Computed values

1. bare NiSi(010), in the setting Pnma, whose b is the shortest axis, surface Ni atom (bonded to 4 Si, and to S of the adsorbate; 0.3 Å above the adsorbate-free surface's top heavy atom) beside intact adsorbed BuSH, coverage 0.89 per nm²: RPBE ΔSCF on r²SCAN+rVV10 geometries (remark: its lab check passed, but had no case like this; the thin slab distorts; the surface is metastable, as it has a lower form; at best metastable, as a reacted form is lower) Ni 2p3/2 chemical shift referenced to the substrate's own Ni 2p3/2 line -0.63 eV
2. α-cristobalite SiO2(101) with 4.9 single silanols per nm², Ni atom (in C5H5Ni; bonded to 5 C, and to O of the surface) of the adsorbed product of the step O-H* + NiCp2 → O-Ni(C5H5)* + CpH, coverage 0.61 per nm²: HSE06 ΔSCF on r²SCAN+rVV10 geometries (remark: not checked against measurements; the product may have lower forms; less sure, as electrons probably drifted into a level that the hole pulls down; about the mean of a spin-split line; functionals disagree widely; less sure for a transition metal in a compound) XPS chemical shift of Ni 2p3/2 vs. Ni bonded to 4 C in Ni(CO)₄(g) -0.22 eV
3. bare Mo(110) surface, Ni atom (bonded to 3 C, and to 4 Mo of the surface) of intact adsorbed NiCp2, coverage 0.89 per nm²: PBEsol ΔSCF on r²SCAN+rVV10 geometries (remark: not checked against measurements; partly dissociated, with a bond stretched by over 18%; at best metastable, as a reacted form is lower; less sure for a transition metal in a compound) E_B(Ni 2p3/2) + Φ(adsorbate-free surface) − E_B(Ni 2p3/2 of Ni bonded to 4 C in gas-phase Ni(CO)₄) -4.27 eV
4. bare Cu(111) surface, Ni atom (in C3NiO3; bonded to 3 C, and to 3 Cu of the surface) of the adsorbed product of the step Ni(CO)4 → Ni(CO)3* + CO*, coverage 1.14 per nm²: PBEsol ΔSCF on r²SCAN+rVV10 geometries (remark: not checked against measurements; the product may have lower forms; less sure for a transition metal in a compound) E_B(Ni 2p3/2) + Φ(adsorbate-free surface) − E_B(Ni 2p3/2 of Ni bonded to 4 C in gas-phase Ni(CO)₄) -2.74 eV
5. bare Ni(111) surface, surface Ni atom (bonded to 9 Ni, and to O and C of the adsorbate; 0.1 Å above the adsorbate-free surface's top heavy atom; one of 2 alike) beside reacted Mo(CO)6 (split into C5MoO5 (on Ni) and CO (on Ni)), coverage 1.20 per nm²: PBEsol ΔSCF on r²SCAN+rVV10 geometries (remark: its lab check passed, but had no case like this; other products may be lower; about the mean of a spin-split line) Ni 2p3/2 chemical shift referenced to the substrate's own Ni 2p3/2 line -0.23 eV